First-principles data

Cs$_2$PbF$_6$ in P$\bar{3}$m1
functional: G₀W₀@r2SCAN
theoretical smallest vertical QP gap minus fundamental QP gap (G₀W₀ without e–h interaction): 0.00 eV

KLi$_2$BO$_3$ in Pnma
functional: G₀W₀@r2SCAN
theoretical smallest vertical QP gap minus fundamental QP gap (G₀W₀ without e–h interaction): 0.00 eV

α-CsCl in Pm$\bar{3}$m
functional: G₀W₀@r2SCAN
theoretical smallest vertical QP gap minus fundamental QP gap (G₀W₀ without e–h interaction): 0.00 eV

CsNa2TaS4 in I-42m
functional: G₀W₀@r2SCAN
theoretical smallest vertical QP gap minus fundamental QP gap (G₀W₀ without e–h interaction): 0.00 eV

Rb$_2$Ac$_2$SeS$_3$ in R3m
functional: G₀W₀@r2SCAN
theoretical smallest vertical QP gap minus fundamental QP gap (G₀W₀ without e–h interaction): 0.21 eV

Ba$_3$Hf$_2$SnO$_9$ in P$\bar{3}$m1
functional: G₀W₀@r2SCAN
theoretical smallest vertical QP gap minus fundamental QP gap (G₀W₀ without e–h interaction): 0.22 eV

KMgBr$_3$ in Pm
functional: G₀W₀@r2SCAN
theoretical smallest vertical QP gap minus fundamental QP gap (G₀W₀ without e–h interaction): 0.05 eV

BaBe$_2$N$_2$ in I4/mcm
functional: G₀W₀@r2SCAN
theoretical smallest vertical QP gap minus fundamental QP gap (G₀W₀ without e–h interaction): 0.04 eV

Cs3PO4 in I-42m
functional: G₀W₀@r2SCAN
theoretical smallest vertical QP gap minus fundamental QP gap (G₀W₀ without e–h interaction): 0.13 eV

Na$_3$MgNbO$_5$ in C2/m
functional: G₀W₀@r2SCAN
theoretical smallest vertical QP gap minus fundamental QP gap (G₀W₀ without e–h interaction): 0.00 eV

CaB$_2$O$_4$ in Pbcn
functional: G₀W₀@r2SCAN
theoretical smallest vertical QP gap minus fundamental QP gap (G₀W₀ without e–h interaction): 0.17 eV

Cs2CaSnCl6 in Fm-3m
functional: G₀W₀@r2SCAN
theoretical smallest vertical QP gap minus fundamental QP gap (G₀W₀ without e–h interaction): 0.00 eV

Cs2SrMgH6 in Fm-3m
functional: G₀W₀@r2SCAN
theoretical smallest vertical QP gap minus fundamental QP gap (G₀W₀ without e–h interaction): 0.34 eV

GaAl(PO4)2 in C2
functional: G₀W₀@r2SCAN
theoretical smallest vertical QP gap minus fundamental QP gap (G₀W₀ without e–h interaction): 0.00 eV

Na2SnO3 in C2/c
functional: G₀W₀@r2SCAN
theoretical smallest vertical QP gap minus fundamental QP gap (G₀W₀ without e–h interaction): 0.07 eV

YH$_2$Br in P2$_1$/m
functional: G₀W₀@r2SCAN
theoretical smallest vertical QP gap minus fundamental QP gap (G₀W₀ without e–h interaction): 0.11 eV

Ba$_4$O$_3$(OH)$_2$ in P$\bar{3}$m1
functional: G₀W₀@r2SCAN
theoretical smallest vertical QP gap minus fundamental QP gap (G₀W₀ without e–h interaction): 0.00 eV

K$_4$CrMoO$_8$ in P2$_1$/m
functional: G₀W₀@r2SCAN
theoretical smallest vertical QP gap minus fundamental QP gap (G₀W₀ without e–h interaction): 0.03 eV

BaCdS$_2$ in Pnma
functional: G₀W₀@r2SCAN
theoretical smallest vertical QP gap minus fundamental QP gap (G₀W₀ without e–h interaction): 0.00 eV

orthorhombic K$_3$SbS$_4$
functional: G₀W₀@r2SCAN
theoretical smallest vertical QP gap minus fundamental QP gap (G₀W₀ without e–h interaction): 0.00 eV

YTh2SiN5 in Ccce
functional: G₀W₀@r2SCAN
theoretical smallest vertical QP gap minus fundamental QP gap (G₀W₀ without e–h interaction): 0.00 eV

monoclinic aluminum trichloride in C2/m
functional: G₀W₀@r2SCAN
theoretical smallest vertical QP gap minus fundamental QP gap (G₀W₀ without e–h interaction): 0.09 eV

YScH$_2$Br$_4$ in Pm
functional: G₀W₀@r2SCAN
theoretical smallest vertical QP gap minus fundamental QP gap (G₀W₀ without e–h interaction): 0.11 eV

α-LiGaO$_2$
functional: G₀W₀@r2SCAN
theoretical smallest vertical QP gap minus fundamental QP gap (G₀W₀ without e–h interaction): 0.22 eV

GeSi2O6 in I-42d
functional: G₀W₀@r2SCAN
theoretical smallest vertical QP gap minus fundamental QP gap (G₀W₀ without e–h interaction): 0.00 eV

SrBe$_3$O$_4$ in P$\bar{6}$2c
functional: G₀W₀@r2SCAN
theoretical smallest vertical QP gap minus fundamental QP gap (G₀W₀ without e–h interaction): 0.00 eV

palmierite-type Ba$_3$V$_2$O$_8$
functional: G₀W₀@r2SCAN
theoretical smallest vertical QP gap minus fundamental QP gap (G₀W₀ without e–h interaction): 0.19 eV

Ba2CaMoO6 in Fm-3m
functional: G₀W₀@r2SCAN
theoretical smallest vertical QP gap minus fundamental QP gap (G₀W₀ without e–h interaction): 0.06 eV

Ba3(BO3)P in R3m
functional: G₀W₀@r2SCAN
theoretical smallest vertical QP gap minus fundamental QP gap (G₀W₀ without e–h interaction): 0.18 eV

Cs$_2$HBr in R$\bar{3}$m
functional: G₀W₀@r2SCAN
theoretical smallest vertical QP gap minus fundamental QP gap (G₀W₀ without e–h interaction): 0.16 eV

okayamalite (Ca$_2$SiB$_2$O$_7$)
functional: G₀W₀@r2SCAN
theoretical smallest vertical QP gap minus fundamental QP gap (G₀W₀ without e–h interaction): 0.16 eV

Na2PtH4 in I4/mmm
functional: G₀W₀@r2SCAN
theoretical smallest vertical QP gap minus fundamental QP gap (G₀W₀ without e–h interaction): 0.02 eV